[harmonic transition-state theory on optB88-vdW//rev-vdW-DF2] the reaction Al(CH3)2Cl* → Al(CH3)Cl* + CH3* on Al/Co-terminated CoAl(110) (remark: the same calculation in rev-vdW-DF2 missed its lab check on barriers; it probably has a faster way to split): 200 °C forward rate constant, log10(k/s⁻¹) = 9.4, 300 °C forward rate constant, log10(k/s⁻¹) = 9.8, 400 °C forward rate constant, log10(k/s⁻¹) = 10.1, 300 °C reverse rate constant per site at unit coverages, log10(k/s⁻¹) = 5.8, log10 γ at 300 °C, γ = reaction probability per gas-surface collision = 0.0
[rev-vdW-DF2//r²SCAN+rVV10] N2 adsorbed on Si(100)-(2×1), with one OH and one H on each dimer, and every OH on the same side of the row, coverage 0.85 per nm², intact (remark: not checked against measurements): adsorption energy E_ads (negative = exothermic) = -0.13 eV
[ωB97M-V/SMD//B3LYP-D4] oxidation of the Si–H bond in the silicon cluster model Si(SiH₃)₃–H by peracetic acid in water, etchant conc. 1 M, single-step oxidation, 3 added explicit H₂O (remark: this method missed its lab check; probably too high, as this functional overestimates saddles with a long O-O bond): GTS − ΣG(isolated reactants) (25 °C, Si-O and H-O formed, Si-H and O-O cleaved, 2 H transferred) = 144.4 kJ mol⁻¹
[RPBE//rev-vdW-DF2] bond scission in adsorbed CH₂CHCCH yielding CHCHCCH* + H* on the Ni/Si termination of NiSi(010) (Miller indices for b < a < c): activation energy from the adsorbed reactant = 0.99 eV, Ea,app (from the gas-phase reactant) = -1.28 eV
[rev-vdW-DF2] dissociation of adsorbed Al(CH₃O)(CH₃) into adsorbed Al(CH₃) and CH₃O on the Al-terminated Al₃Ta(110) surface (remark: this method missed its lab check): activation energy from the adsorbed reactant = 0.76 eV
[r²SCAN-D4/SMD//B3LYP-D4 with no outer waters] reaction [Fe(H₂O)₆]²⁺(aq) + Cl⁻(aq) ⇌ [FeCl(H₂O)₅]⁺(aq) + H₂O (remark: the same calculation in ωB97M-V/SMD missed its lab check; the method's mean absolute error on like measurements is 8.8 log units): base-10 logarithm of the binding constant K at 25 °C = 8.8
[detailed balance with unit sticking on optB88-vdW//rev-vdW-DF2] Al(CH3CH(CH2)CH3)2(CH3CH(CH3)O) adsorbed on Al-terminated Al3Ti(110) (remark: the same calculation in rev-vdW-DF2 missed its lab check on binding energies; some starts fell apart, so it may be short-lived): log10(k_des/s⁻¹) at 200 °C = -3.0, log10(k_des/s⁻¹) at 300 °C = 0.8, log10(k_des/s⁻¹) at 400 °C = 3.4
[PBE0-D3(BJ)/SMD//B3LYP-D4] Ge–Si bond cleavage in GeH(OH)₂-SiH₃ (a cluster model of SiGe) by HF₂⁻ in aqueous solution, 1 M etchant, +3 explicit H2O, direct reaction, no adduct formed (remark: this method missed its lab check; ωB97M-V's barriers for Ge and SiGe are far above those from measured etch rates): Gibbs energy of activation at 25 °C taken as the largest increase from the reactants or any preceding minimum = 141.6 kJ mol⁻¹, log10(k_Eyring/s⁻¹) per bond at 25 °C with 1 mol/L etchant = -12.0
[r²SCAN-D4//ωB97X-D3(BJ)] the gas-phase dissociation TaO(NH2)2 → TaO(NH2) + NH2 (remark: not checked against measurements): bond dissociation energy at 0 K = 4.64 eV
[scalar-relativistic r²SCAN] isolated neutral Ru–Xe diatomic system, spin treatment: unrestricted, state: lowest found: expectation value of the S² operator with the atoms 1.4 Å apart = 2.01, expectation value of the S² operator with the atoms 1.5 Å apart = 2.01, expectation value of the S² operator with the atoms 1.6 Å apart = 2.01, expectation value of the S² operator with the atoms 1.8 Å apart = 2.01, expectation value of the S² operator with the atoms 2 Å apart = 2.01, expectation value of the S² operator with the atoms 2.2 Å apart = 2.01
[transition-state theory on rev-vdW-DF2//r²SCAN+rVV10] methylated amorphous SiO2 (a model of SiOCH), with 2.8 Si-CH3 and 1.4 OH per nm², TiBr4 adsorbed on a full inhibitor layer of (dimethylamino)trimethylsilane (bound by SiMe3(NMe2) + H* → SiC3H9* + C2H7N; 0.7 per nm²), 1.45 nm² cell, gas at 10 Pa (remark: not checked against measurements; one patch of a glass that a learned potential made; the slab may have a lower form; with estimated vibrations): base-10 logarithm of the equilibrium fractional coverage of the intact adsorbate at 400 °C, without reactions = -10.4
[LAK on r²SCAN geometries] amorphous InGaZnO_x (In/Ga/Zn molar ratio 1/1/2), In atom (bonded to 6 O; 2.44 Å from the defect) at an O vacancy (charge +2; the missing O was bonded to 2 In and 2 Zn; nearest metals Zn at 2.0 Å, In at 2.4 Å, In at 2.4 Å, Zn at 3.0 Å and Ga at 3.4 Å) (remark: such values missed their lab check, which had only other elements; a learned potential made the glass; includes a lasting rearrangement of the glass): ¹¹⁵In quadrupolar coupling constant C_Q = -258 MHz
[r2SCAN] amorphous form of InGaZnO₄, O atom (bonded to 1 In, 1 Ga and 2 Zn; 3.28 Å from the defect) at an O vacancy holding two H (charge +2; as one H on metal and a hydroxyl; the missing O was bonded to 2 In and 1 Ga; nearest metals Ga at 1.8 Å, In at 2.1 Å, In at 3.0 Å, Ga at 3.7 Å and Ga at 3.7 Å) (remark: not checked against measurements; a learned potential made the glass; without the cell's charged background, about 0.2 eV higher per unit of positive charge; with the core hole its sign may differ): O 1s BE shift (initial state only) vs. mean O BE of the defect-free film = 0.18 eV, initial-state oxygen 1s core-electron binding energy minus that of the same atom without the defect = 0.40 eV
[HSE06 ΔSCF] GeO2 on Ge(001) (model 2), Ge atom (bonded to 3 O at 1.72 to 1.95 Å and 1 Ge at 2.44 Å; 0.0 Å from the defect's centre; 0.2 Å into the amorphous GeO2 from the interface) at a Ge dangling bond (backed by two O and one Ge) (charge +1; 0.2 Å into the amorphous GeO2 from the interface) in a stack (remark: atoms' shifts narrowly missed their lab check; one small model of the interface; includes this model's interface dipole): Ge 2p CLS vs. the average BE inside defect-free Ge = 1.93 eV
[PBEsol] (221) twin boundary of monoclinic HfO₂ (remark: not checked against measurements): work of separation, W_sep = 1.66 J/m2
[optB88-vdW//r²SCAN+rVV10] Cu2O(100) with 5.6 bridging OH per nm² (a model of copper's native oxide), reaction O-H* + butanal → O-(butanal·H)*, 1.43 nm² cell (remark: r2SCAN+rVV10 missed its lab check on barriers): transition-state energy relative to the adsorbed state = 1.47 eV, transition-state energy relative to the separated reactants = 0.70 eV
[HSE06] vacant O site near the junction of Al₂O₃ with the (001) surface of Ge, lower Ge(001)/a-Al₂O₃ interface (interface 2), 3.4 Å into the a-Al₂O₃, site bonded to 3 Al (remark: one site in one model; one charge is only metastable; a nearby site is lower; a lower state of another sort isn't counted; includes a wider rearrangement of the stack; not converged with the cell's size; this method missed its lab check): +1/0 CTL with respect to the VBM of Ge = 0.78 eV, energy from the +1/0 defect level up to the conduction band minimum of germanium = -0.11 eV, thermodynamic transition level ε(+1/0) relative to the valence band maximum of amorphous Al₂O₃ = 3.04 eV, conduction band minimum of amorphous Al₂O₃ minus the (+1/0) charge transition level = 2.40 eV
[LDA] P21/c monoclinic phase of ZrO₂ with Lu dopants at 12.5% of cation sites and charge-neutralizing O vacancies at 3.12% of sites, unstressed, disorder represented by a single Zr₂₈Lu₄O₆₂ quasirandom cell (remark: not checked against measurements): average high-frequency dielectric constant ε∞ = 5.13
[a collision-limit estimate on ωB97M(2)//PBE0-D3(BJ)] gas-phase reaction Al(NCO)3 → Al(NCO)2 + NCO (remark: not checked against measurements): upper limit of log10 k∞ (k∞ in s⁻¹) at 200 °C = -38.0, upper limit of log10 k∞ (k∞ in s⁻¹) at 300 °C = -28.1, upper limit of log10 k∞ (k∞ in s⁻¹) at 400 °C = -21.1
[PBEsol ΔSCF on r²SCAN+rVV10 geometries] F/a-Al₂O₃ at 7.2 F atoms nm⁻², F atom (bonded to C, and to Al of the surface) of intact adsorbed CHF3, adsorbed at an areal density of 0.90/nm² (remark: its lab check passed, but had no case like this; one small patch, and a learned potential made the glass; the surface is metastable, as it has a lower form): fluorine 1s ionisation energy referred to the adsorbate-free surface's vacuum level after calibration against a single measured line = 694.82 eV
[optB88-vdW//rev-vdW-DF2] Al/Sc-terminated Al₃Sc(111) with adsorbed CHOH (remark: the same calculation in rev-vdW-DF2 missed its lab check): formation energy w.r.t. CH₄(g) + H₂O(g) + H₂(g) = 1.10 eV
[r²SCAN+rVV10] bare rutile TiO2(110), etch step CH2F2(g) → CH2F (on 1 O and 1 Ti) + F (on 1 Ti) (CH2F2 breaking its C-F bond), 1.15 nm² cell (remark: sensitive to the slab's thickness): fluorine-carbon distance in the transition-state geometry, for the bond that breaks = 2.03 Å, lower bound on the imaginary frequency of the transition state = 314 1/cm
[HSE06] 4H-SiC (P6₃mc), vacancy-chlorine pair (VC–ClC), both defect sites at hexagonal (h) C positions, net magnetization 1 μB in charge state 0 and 0 μB in charge state -1 (remark: such energies were too low in their lab check): vertical photoionization energy for electron emission from charge state -1 = 0.86 eV, vertical luminescence energy for valence-band hole capture, initial defect charge -1 = 2.28 eV
[PBEsol] clean Si0.5Ge0.5(001)-2×1, band of the Si-H stretch of SiH bonded to two Cl and Si (one mode per cell) at the reacting site after the step SiH2Cl2(g) → SiHCl2* + H* (at the two atoms of one dimer (bare Si and bare Si)), 2.5 nm² cell (remark: the product may have lower forms): bond length averaged over the stretching bonds = 1.496 Å